Calculated properties

Task: estimate the GLLB-SC result for Sr2TeBr2 (R-3m) (+1.5% uniaxial strain along [0001]).
Answer: theoretical band gap 5.2 eV

Q: What does r2SCAN give for IrPtCu intermetallic (P4/nmm)?
A: The theoretical band gap is 0.0 eV.